Computed values

DFT-r2SCAN predicts that a Na-on-Ge substitution (Na_Ge) in zinc blende GeSi (remark: this charge state isn't settled) has a distance from the Na atom to its nearest neighbour, Si (charge +1) of 2.79 Å and a displacement of the Na atom from the lattice site (charge +1) of 1.05 Å.